Computed values

Formula & Space group & Case & Method & Remark & Result \\
\hline
SnSSe & Cm, #8 & +2% isotropic strain within the (001) plane & PBE+D3(BJ) & - & energy relative to the unstrained cell 3.976 meV/atom; mean in-plane stress, positive in tension 1.296 GPa \\
Si$_{5}$C$_{3}$Ge$_{2}$ & Cm, #8 & [001] axis strained uniaxially by +2.4% & PBEsol & doubtful & energy relative to the unstrained cell 4.257 meV/atom \\
MnFe$_{2}$ & Fmmm, #69 & -4.5% isotropic strain within the (001) plane & PET-OMat-S (machine-learned potential) & - & energy relative to the unstrained cell 56.57 meV/atom; mean in-plane stress, positive in tension -18.95 GPa \\
Au$_{3}$AgSn$_{4}$ & R3, #146 & biaxially strained by +1% in the (0001) plane, cell otherwise fixed & PET-OMAD-S (machine-learned potential) & - & energy relative to the unstrained cell 2.316 meV/atom; mean in-plane stress, positive in tension 1.732 GPa \\
WTe2 & - & sheet, +1.6% uniaxial strain in its plane, at right angles to a shortest lattice vector, other dimensions held & Stillinger-Weber (force field) & - & energy relative to the unstrained cell 2.510 meV/atom; uniaxial stress, positive in tension 1.351 N/m \\
NbWCN & P3m1 & +1.2% biaxial strain in the (0001) plane & PET-OMAD-S (machine-learned potential) & - & energy relative to the unstrained cell 5.236 meV/atom; mean in-plane stress, positive in tension 6.484 GPa \\
FePtNi3 & I4mm & +2% biaxial strain in the (001) plane, other dimensions held & EAM (force field) & - & energy relative to the unstrained cell 9.487 meV/atom; mean in-plane stress, positive in tension 6.179 GPa \\
CsKCl$_{2}$ & R$\bar{3}$m, #166 & +0.5% isotropic strain within the (0001) plane & PBE & - & energy relative to the unstrained cell 0.013 meV/atom; mean in-plane stress, positive in tension 0.099 GPa \\
Mg$_{2}$Cd$_{2}$HgS$_{5}$ & R3m, #160 & [0001] axis strained uniaxially by -0.75% & PBEsol & - & energy relative to the unstrained cell 0.294 meV/atom; uniaxial stress, positive in tension -0.489 GPa \\
ZrTiN$_{2}$ & P3m1, #156 & -0.5% isotropic strain within the (0001) plane & PET-OMAD-S (machine-learned potential) & - & energy relative to the unstrained cell 0.621 meV/atom; mean in-plane stress, positive in tension -1.922 GPa \\
SnSi$_{7}$ & P$\bar{4}$3m, #215 & [110] axis strained uniaxially by +0.5% & PET-OMat-S (machine-learned potential) & - & energy relative to the unstrained cell 0.146 meV/atom; uniaxial stress, positive in tension 0.544 GPa \\
WMoSe$_{4}$ & - & 2D form, under an in-plane biaxial strain of +4% & GFN1-xTB (tight binding) & - & energy relative to the unstrained cell 32.11 meV/atom; mean in-plane stress, positive in tension 3.759 N/m \\